First-principles data

At the rVV10 level, a freestanding sheet of tetragonal V₃S₂ (I4/mmm) (2 ML) shows a work function φ of 4.52 eV.

At the HSE06 level, tetragonal Sr₄Mg₃Ag (110) (P4/mmm) (slab thickness = 11.4 Å) shows a work function φ of 2.75 eV.

According to HSE06, tetragonal MgTiCuIn (110) (P4mm) (slab thickness = 6.4 Å) has a work function φ of 3.90 eV.

According to BEEF-vdW, tetragonal Rh₅Ni (110) (P4/mmm) (slab thickness = 3.8 Å) has a work function φ of 5.37 eV.

At the r2SCAN level, a film with its surfaces parallel to the (100) planes of Ca₂AlF₈ (approximately 13 Å thick, indexed in the ordered unit cell, with Sr on the outermost Ca sites) shows a work function φ of 6.97 eV.

According to SG4, tetragonal Sc₂SnO₂ (100) (I4/mmm) (slab thickness = 5.3 Å) has a work function φ of 3.49 eV.

At the r2SCAN+rVV10 level, the (110) surface of V4CrMn (P4/mmm) (8.1 Å film) shows a work function φ of 4.86 eV.

At the vdW-DF-C09 level, the (110) surface of V4MoPt5 (P4/mmm) (5.7 Å film) shows a work function φ of 4.55 eV.